First-principles data

single Zn atom adsorbed at an A-type, square-microfaceted step of Al(111) by r²SCAN+rVV10 (remark: this method missed its lab check on metal adatoms) → adsorption energy at the step foot, relative to the free atom (negative = bound) -1.684 eV